| compound | symmetry | functional | result |
|---|---|---|---|
| CaZrV2O7 | C2 | r2SCAN+U | mean spins with what they induce (V) 1 μB |
| LaPtGe2 | Immm | r2SCAN | permittivity at 633 nm (ε1) 5.2; permittivity at 633 nm (ε2) 17 |